Ga_Al defect near the Al2O3/In0.5Ga0.5As(001) interface with cation termination, 3.3 Å into the amorphous Al2O3 from interface 2, the lower cation-terminated (001) face of In0.5Ga0.5As against Al2O3, at a site bonded to 5 O by HSE06 hybrid DFT (remark: one site in one model; shallow levels aren't counted; includes a wider rearrangement of the stack) -> charge state stable throughout the band gap of In0.5Ga0.5As 0.00 e